DFT results

At the optB88-vdW//rev-vdW-DF2 level, the reaction Ir(MeCp)* + H* → Ir* + MeCpH* on Ir(211) (MeCpH: 1-methylcyclopentadiene) (remark: this method puts whole depositions too far uphill) shows a ΔE_r (each adsorbed species calculated separately) of 0.25 eV. According to HISS, an O vacancy in amorphous In-Ga oxide (In:Ga = 1:5) (180-atom sample no. 5, Fermi level at the conduction band minimum, against ½O2) (remark: a learned potential made the glass; not checked against measurements; corrected for the glass's own relaxation) has a formation energy at the most stable site in charge state +2 of 3.92 eV and a formation energy at the most stable site in charge state 0 of 2.82 eV. According to hybrid DFT (HSE06), B2 YAg (r2SCAN structure) has a resistivity–mean free path product, constant-λ approximation of 12.5 ×10⁻¹⁶ Ω m². According to RPBE//r²SCAN+rVV10, the reaction Br(g) → Br(surface) on initially unpassivated molybdenum (110) surface with bromine adsorbed to an areal density of 7.2 atoms/nm² (0.84 nm² cell) (remark: r2SCAN+rVV10 missed its lab check) has a cumulative average reaction energy up to this coverage, starting from zero of -3.19 eV. At the HSE06 (partly with r²SCAN force constants) + T-matrix and Boltzmann transport level, a vanadium-on-In substitution in cubic In2O3 (C2-symmetric In site, charge +2, no free-carrier scattering, 1e20 defects/cm³) (remark: the same calculation in r2SCAN missed its lab check on dopants that give free carriers) shows a lattice thermal conductivity κ_L at 300 K in the mass-only approximation for defect scattering of 12.4 W/(m K). At the rev-vdW-DF2//r²SCAN+rVV10 level, tetrakis(dimethylamido)hafnium adsorbed on a full inhibitor layer of (dimethylamino)trimethylsilane (bound by SiMe3(NMe2) + H* → SiC3H9* + C2H7N; 2.7 per nm²), less one molecule per cell, on a-Al2O3 with an OH site density of 7.2 sites/nm² (1.11 nm² cell) (remark: not checked against measurements; one patch of a glass that a learned potential made; the slab has a lower form) shows an E_ads of the molecule (negative = bound) of -0.91 eV. At the ωB97X-D3(BJ) level, gaseous AlCl(OiPr)⁺ (singlet, rearranged, cation of: chloro(isopropoxo)aluminium) shows a ZPVE of 2.730 eV. At the DFT (PBEsol) level, interstitial F (F_i) diffusion in zircon-type ZrSiO4 (path: the lowest for long-range travel along one line, charge -1) (remark: a rival form or path lies close; not checked against measurements) shows a lowest eigenvalue of the saddle-point elastic dipole tensor relative to the orientation-averaged ground state (positive for lattice expansion) of -3.7 eV, an intermediate principal value of the saddle-point elastic dipole tensor relative to the orientation-averaged ground state (positive = expansive) of 0.8 eV and a maximum eigenvalue of the elastic dipole difference P_saddle − ⟨P_gs⟩, with ⟨ ⟩ the average over orientations (positive = expansive) of 3.4 eV. According to r²SCAN+rVV10, a freestanding (011)-oriented monoclinic ZrO2 (P21/c) thin film with a thickness of 8 cation layers (with 3 × (O added as a peroxide) on each face per 38 Å² cell) (remark: the same calculation in HSE06 missed its lab check; the k-mesh can miss a band edge) has a mean bulk-based ionization potential (IP) of the top and bottom surfaces of 7.67 eV. According to LAK, Cu5As2 in Ibam (r2SCAN structure, axes c < a < b) has a mean Fermi velocity v_F of 6.45 ×10⁵ m/s. According to PBE0-D3(BJ)/SMD//B3LYP-D4 with 12 explicit outer waters, the aqueous equilibrium [Zr(OH)4(H2O)2] + HSO3⁻ + H⁺ ⇌ [Zr(SO3)(OH)2(H2O)4] (ligand, in any protonation state: sulfite) (remark: not checked against measurements, and ωB97M-V/SMD's mean absolute error on binding constants is 1.8 log units) has a log10(K_eq) at T = 25 °C of 7.1. At the ωB97M-V//ωB97X-D3(BJ) level, the unimolecular decomposition of W(CF3)Cl5(g) to W(CF3)Cl4(g) and Cl(g) (remark: not checked against measurements) shows a bond dissociation energy at 0 K of 2.02 eV.